We ran PBEsol ΔSCF on r²SCAN+rVV10 geometries on a surface Rh atom (bonded to 9 Rh, and to N of the adsorbate; 0.1 Å above the adsorbate-free surface's top heavy atom; one of 2 alike) beside the adsorbed product of the step NH2* → NH* + H* (earlier: NH2 is adsorbed alone) on clean (111) surface of rhodium (surface coverage 1.01 nm⁻²) (remark: the product may have lower forms) and found that its core-level Rh 3d5/2 binding energy (from the Fermi level, calibrated to one measured line) is 307.14 eV and its core-level Rh 3d5/2 binding-energy shift (relative to the substrate's own line) is -0.08 eV.

We ran r2SCAN meta-GGA on Al substituting for Ru at the coincidence interface of RuAl(110) with Ta-terminated WC-type TaN(0001) (substituting on the most open Ru site, one antisite atom per 1.51 nm², matched at 6:10 surface cells, rotated by 24.7°, TaN strained by 1.6% and -0.5%) (remark: not checked against measurements; an idealized interface, with no sites tried inside the TaN) and found that its segregation energy from a substitutional site in bulk RuAl (negative if bound) is 0.68 eV.

When an O atom (neighbours Ga at 1.87 Å (which has 5 O), Zn at 2.02 Å (4 O), Zn at 2.03 Å (5 O), In at 2.20 Å (6 O)) in amorphous multicomponent oxide with In, Ga and Zn cations in a mole ratio of 3:2:1 (defect-free, melt-quenched sample 1, broadened by 1 eV, energy scale aligned to the experimental peak of ZnO) is calculated with LAK with a full core hole on r²SCAN geometries (remark: not checked against measurements; a learned potential made the glass), the peak cross-section of the O K-edge absorption (1st of 4 peaks) is 0.87 Mb, the peak cross-section of the O K-edge absorption (2nd of 4 peaks) is 0.98 Mb, the peak cross-section of the O K-edge absorption (3rd of 4 peaks) is 0.96 Mb and the peak cross-section of the O K-edge absorption (4th of 4 peaks) is 0.40 Mb.

We ran DD-PBE0 on HSE06 geometries on Zn_Ga–Fe_Ga in monoclinic gallium sesquioxide (charge -1, spin 5/2, on the Ga site with 4 O at a mean 1.84 Å and the Ga site with 6 O at a mean 2.00 Å, about C1 symmetry, nucleus: O with 2 Ga at 1.83 Å and 1 Fe at 1.97 Å, 1.97 Å from the atom with the most spin) and found that its isotropic ¹⁷O hyperfine coupling a is -15.7 MHz, its axial ¹⁷O hyperfine coupling b (A∥ = a + 2b) is -1.97 MHz, its quadrupole coupling eQVzz/h of ¹⁷O is 5.98 MHz and its net spin on the atom (in its Voronoi cell) is 0.098 electrons.

When C on S's site next to C on S's site in 2H-WS2 (P63/mmc) (2H polytype, at the measured lattice, charge 0, D3h symmetry, local vibrational mode: the 4th highest of 5, shared by the defect's C and C) is calculated with r2SCAN meta-GGA, the share of the mode's kinetic energy (on the other of the defect's two C) is 0.45, the share of the mode's kinetic energy (on one of the defect's two C) is 0.45, the share of the mode's kinetic energy (on a W 2.03 Å from the defect's C, the highest in share of 3 such) is 0.02, the share of the mode's kinetic energy (on a W 2.03 Å from the defect's C, the 2nd highest in share of 3 such) is 0.02, the share of the mode's kinetic energy (on a W 2.03 Å from the defect's C, the 3rd highest in share of 3 such) is 0.02 and the angle of the motion from the c axis (for the other of the defect's two C) is 0 degrees.

We ran r²SCAN ΔSCF on V_O–Cl_O in baddeleyite (zirconium(IV) oxide) (charge -1, on the O site with 3 Zr at 2.05 to 2.16 Å, atom: O with 4 Zr at 2.16 to 2.30 Å, 3.0 Å from the defect) (remark: such values missed their lab check) and found that its core-level O 1s binding-energy shift (relative to the same site in the perfect crystal) is -0.43 eV, its core-level O 1s binding-energy shift (relative to the mean over O's sites in the perfect crystal) is -0.20 eV, its initial-state part of the O 1s shift (relative to the same site in the perfect crystal) is -0.29 eV and its final-state (screening) part of the O 1s shift (relative to the same site in the perfect crystal) is -0.14 eV.

We ran HISS + transition-state theory with r²SCAN prefactors on hydrogen interstitial (H_i) in amorphous In-Si oxide with In:Si = 5:1 (average over samples) (remark: a learned potential made the glass; the activation energy is too high, to judge by measurements on In-Ga-Zn oxides) and found that its log10 of the defect's diffusivity in cm²/s (charge +1, at 100 °C) is -20.3, its log10 of the defect's diffusivity in cm²/s (charge +1, at 200 °C) is -16.3, its log10 of the defect's diffusivity in cm²/s (charge +1, at 300 °C) is -13.7 and its log10 of the defect's diffusivity in cm²/s (charge +1, at 400 °C) is -11.8.

When an O atom (bonded to 1 In and 3 Zn; to 2 In and 2 Zn without the defect; 3.20 Å from the defect) at an O vacancy holding one H (charge +1; as H on metal; the missing O was bonded to 1 In and 3 Zn; nearest metals Zn at 2.0 Å, Zn at 2.1 Å, In at 2.4 Å, Zn at 2.8 Å and Zn at 3.4 Å) in amorphous In-Zn-O with In:Zn = 1:3 is calculated with r2SCAN meta-GGA (remark: not checked against measurements; a learned potential made the glass; without the cell's charged background, about 0.2 eV higher per unit of positive charge; with the core hole its sign may differ), the initial-state O 1s binding-energy shift (relative to its element's mean in the defect-free film) is 0.07 eV and the initial-state O 1s binding-energy shift (relative to the same atom without the defect) is 0.20 eV.

We ran PBE0-D3(BJ)/SMD//B3LYP-D4 with no outer waters on the aqueous conversion of [Mo(C6H6O7)(OH)2(H2O)] (distorted octahedral, triplet, ligand bound by 1 alcohol OH and 2 carboxyl O, protonated at carboxyl O and coordinated alcohol O) to [MoO(C6H6O7)(H2O)2] (octahedral, singlet, ligand bound by 1 alcohol O and 2 carboxyl O, protonated at carboxyl O ×2) (balanced by liquid water; ligand, in any protonation state: citrate) (remark: not checked against measurements) and found that its standard Gibbs energy change at 25 °C is 18.5 kJ/mol.

We ran r²SCAN molecular dynamics on one impact of a neutral 25 eV Xe atom on Mo(110) covered by a half-monolayer O adlayer in threefold hollows, (2×1) periodicity (incident along the normal, on a line that passes 0.97 Å from Mo 0.1 Å below the top and 1.70 Å from Mo at the top, slab at 0 K, depths below the host's highest atom, negative above it) (remark: one trajectory, not a mean) and found that its depth of the projectile (at 61.2 fs) is -1.19 Å, its depth of the projectile (at 103.1 fs) is -1.04 Å, its depth of the projectile (at 187.1 fs) is -1.85 Å, its depth of the projectile (at 268.1 fs) is -3.06 Å, its depth of the projectile (at 340.1 fs) is -4.30 Å and its depth of the projectile (at 412.1 fs) is -5.49 Å.

We ran r²SCAN with semicore states on an O atom (bonded to 2 Ga and 1 Zn at 1.87 to 1.96 Å) in amorphous multicomponent oxide with In, Ga and Zn cations in a mole ratio of 1:2:1 (quenched structure 7, no defects) (remark: such values missed their lab check; a learned potential made the glass; the sign means little, as η is near 1) and found that its quadrupole coupling C_Q of ¹⁷O is 5.18 MHz.

When In_Si–Au_Si in diamond cubic elemental silicon (charge -1, spin 1/2, about Cs symmetry, nucleus: Si with 3 Si at 2.32 to 2.36 Å and 1 Au at 2.38 Å, with the most spin, mean of 2 alike) is calculated with HSE06 hybrid DFT (remark: the isotropic part lacks core polarization), the isotropic ²⁹Si hyperfine coupling a is -99.0 MHz and the axial ²⁹Si hyperfine coupling b (A∥ = a + 2b) is -22.7 MHz.

We ran rev-vdW-DF2 on the band of the scissor of CH2 bonded to C and S (one mode per cell) at the reacting site after the step EtSH → SEt* + H* (EtSH dissociates at a bond to H) on clean (0001) surface of cobalt (0.8 nm² surface cell) (remark: not checked against measurements; the product may have lower forms) and found that its infrared intensity (per cell, field normal to the surface) is 0.5 km/mol.

When N on O's site next to W on Hf's site in HfZrO4 (Pc) (polar orthorhombic phase, Hf and Zr in alternate (001) planes, charge -1, spin 1, on the O site with 2 Hf and 2 Zr at a mean 2.19 Å, about C1 symmetry, nucleus: Zr with 7 O at 2.04 to 2.25 Å, 3.44 Å from the atom with the most spin) is calculated with DD-PBE0 on HSE06 geometries (remark: not checked against measurements), the quadrupole coupling eQVzz/h of ⁹¹Zr is 18.4 MHz.

When the oxidation of the Si–H bond in the SiGe cluster model Si(GeH₃)(SiH₃)₂–H by H₂O₂ in aqueous solution (1 M etchant, +3 explicit H2O, multi-step oxidation) is calculated with PBE0-D3(BJ)/SMD//B3LYP-D4 (remark: this method missed its lab check; the change with temperature is unreliable), the log10 of the Eyring rate per bond in s⁻¹ (80 °C, 1 mol/L of etchant) is -8.0.

When the reaction SiCl₃N(CH₃)₂* → N(CH₃)₂* + SiCl₃* on Mo/Si-terminated tetragonal MoSi₂(110) is calculated with RPBE//rev-vdW-DF2 (remark: not checked against measurements), the reaction energy (each species adsorbed separately) is -0.34 eV.

When a Cᵢ center in zircon (ZrSiO₄) is calculated with HSE06 hybrid DFT (remark: a lower state may be missing; the host's gap may be too narrow; this method missed its lab check), the transition level above valence band (-1/-2) is 4.47 eV and the transition level below conduction band (-1/-2) is 1.99 eV.

When a Ti atom (bonded to 5 N at 2.00 to 2.13 Å and 1 F at 2.17 Å; bonded to the added F; 4.1 Å into the electrode from the electrode's other outer plane) at interstitial F (2.3 Å into the electrode from the electrode's outer plane) in a stack of amorphous HfO₂ sandwiched between TiN(001) electrodes with 5.2 additional O atoms/nm² is calculated with r²SCAN ΔSCF (remark: atoms' shifts narrowly missed their lab check; one small model of the interface; the stack has a lower, rebuilt form; includes a wider rearrangement of the stack; atoms move off their sites; a lower structure may be missing), the core-level Ti 2p binding-energy shift (relative to the same atom without the defect) is -0.09 eV.

We ran HSE06 ΔSCF on r²SCAN+rVV10 geometries on a C atom (bonded to 2 H and 2 C) of intact adsorbed Si(nPr)(OMe)3 on hydroxylated anatase TiO2(001), with 4.7 terminal OH per nm² (coverage 0.78 per nm²) (remark: not checked against measurements; the real surface's full reconstruction is left out) and found that its core-level C 1s binding-energy shift (relative to C bonded to 2 H and 2 C in gaseous Si(nPr)(OMe)3) is -0.52 eV.

When a free-standing La₂O₃ (0001) thin film of 6 cation layers (hexagonal, P-3m1) (indexed on a 3.9 × 3.9 × 6.1 Å cell, 2×2 supercell, clean, 1 Y substituting for La per 53 Å² cell in the outermost cation layer) is calculated with r²SCAN+rVV10 (remark: not checked against measurements), the mean change on doping in the bond vectors of cation layer 1 (counted from the face near the dopants) is 0.19 Å, the mean change on doping in the bond vectors of cation layer 2 (counted from the face near the dopants) is 0.14 Å, the mean change on doping in the bond vectors of cation layer 3 (counted from the face near the dopants) is 0.05 Å, the mean change on doping in the bond vectors of cation layer 4 (counted from the face near the dopants) is 0.03 Å, the mean change on doping in the bond vectors of cation layer 5 (counted from the face near the dopants) is 0.02 Å and the mean change on doping in the bond vectors of cation layer 6 (counted from the face near the dopants) is 0.02 Å.

When PtCp adsorbed on Pt(111) is calculated with optB88-vdW//rev-vdW-DF2 (remark: the same calculation in rev-vdW-DF2 missed its lab check), the formation energy (against Pt(s), CH4(g) and H2(g)) is 5.03 eV.

We ran ωB97M-V//r²SCAN+rVV10 on BCl₃ adsorbed on bare tetragonal SrTiO₃(001) with SrO termination (0.83 intact molecules per nm²) (remark: not checked against measurements; the real surface's reconstruction is left out) and found that its adsorption energy (negative if bound) is -4.30 eV.

When P migration by the interstitial mechanism in cubic BAs (F-43m) (path: the lowest for long-range travel, charge +1) is calculated with HSE06 hybrid DFT (remark: a rival form or path lies close; not checked against measurements), the lowest principal value of the saddle's elastic dipole less the ground state's orientation average (positive if it expands the crystal) is -14.9 eV, the middle principal value of the saddle's elastic dipole less the ground state's orientation average (positive if it expands the crystal) is -8.1 eV and the highest principal value of the saddle's elastic dipole less the ground state's orientation average (positive if it expands the crystal) is 9.2 eV.

When a Zn_La center in hexagonal lanthanum sesquioxide (charge -2, spin 1/2, about Cs symmetry, nucleus: La with 7 O at 2.38 to 2.82 Å, 3.73 Å from the atom with the most spin, mean of 3 alike) is calculated with r²SCAN on HSE06 geometries (remark: this charge is never the stable one; the isotropic part lacks core polarization), the isotropic ¹³⁹La hyperfine coupling a is 28.9 MHz and the axial ¹³⁹La hyperfine coupling b (A∥ = a + 2b) is 5.07 MHz.